## WMoTe4, sheet, +2% uniaxial strain along a shortest lattice vector
DFT (PBE) results
remark: doubtful: it includes the strain energy of another functional's geometry
E_strain: -2.972 meV per atom

## MgInAlO4 (space group R3m), +2% uniaxial deformation along [1-100]
DFT (PBEsol) results
E_strain: 2.375 meV per atom
uniaxial tensile stress (negative in compression): 3.411 GPa